Simulation summary

With r²SCAN+rVV10, we obtain for the (10-16) surface of Sc4SbS3 (P63/mmc) a surface energy of 1.12 J/m². With r²SCAN, we obtain for the (10-11) surface plane of BaAl$_2$Si$_2$ (P-3m1) a surface energy of 0.53 J/m². With r²SCAN, we obtain for the (100) surface plane of BaGa$_2$As$_2$ (P2$_1$/c) a surface energy of 0.53 J/m². Calculations on the (321) surface of W (Im-3m) with r²SCAN yield a surface energy of 3.81 J/m². When W (Im-3m) is measured, the mean surface energy is 2.9 J/m².